{"formula": "TaSiAs (1 0 0)", "sg": "#129", "case": "d_slab = 5.3 Å", "xc": "DFT-PBE", "surface energy γ [J/m²]": 1.97}
{"formula": "Mg2SSe", "sg": "P4/mmm", "case": "(110) surface, 10.6 Å film", "xc": "DFT (LDA)", "remark": "doubtful: it includes the strain energy of another functional's geometry", "surface energy γ [J/m²]": 0.55}
{"formula": "Ta2WMo2", "sg": "Fmmm", "case": "(010) surface, 6.9 Å film", "xc": "DFT (r2SCAN)", "surface energy γ [J/m²]": 2.98}
{"formula": "η-AuSn4 (0 0 1)", "sg": "#68", "case": "d_slab = 13.0 Å", "xc": "optB88-vdW", "remark": "doubtful: it includes the strain energy of another functional's geometry", "surface energy γ [J/m²]": 0.54}
{"formula": "Ni2Cu3 (10-11)", "sg": "#166", "case": "d_slab = 4.3 Å", "xc": "MEAM (force field)", "surface energy γ [J/m²]": 1.57}
{"formula": "Ti2CN (1 1 0)", "sg": "#123", "case": "d_slab = 6.4 Å", "xc": "DFT (r2SCAN)", "remark": "doubtful: it includes the strain energy of another functional's geometry", "surface energy γ [J/m²]": 1.56}
{"formula": "Sc3GaN4", "sg": "I4/mmm", "case": "(100) surface, 11.2 Å film", "xc": "DFT-PBE", "surface energy γ [J/m²]": 1.00}
{"formula": "Hf3As2S3 (10-10)", "sg": "#189", "case": "d_slab = 12.3 Å", "xc": "DFT (r2SCAN)", "remark": "doubtful: it includes the strain energy of another functional's geometry", "surface energy γ [J/m²]": 1.44}
{"formula": "Sn4GeSeTe4 (11-20)", "sg": "#160", "case": "d_slab = 8.7 Å", "xc": "DFT-PBEsol", "surface energy γ [J/m²]": 0.32}
{"formula": "GaAlInP3 (11-20)", "sg": "#156", "case": "d_slab = 5.9 Å", "xc": "DFT-PBEsol", "surface energy γ [J/m²]": 0.86}
{"formula": "HfZrCN", "sg": "R3m", "case": "(11-20) surface, 6.5 Å film", "xc": "vdW-DF", "remark": "doubtful: it includes the strain energy of another functional's geometry", "surface energy γ [J/m²]": 3.09}
{"formula": "Si2CGe (11-20)", "sg": "#156", "case": "d_slab = 3.4 Å", "xc": "DFT-PBEsol", "surface energy γ [J/m²]": 0.52}